Calculated properties

Task: estimate the HSE06 hybrid DFT result for AgBiW2O8 (I-4, #82).
Answer: theoretical minimum vertical gap between the valence and conduction bands 4.00 eV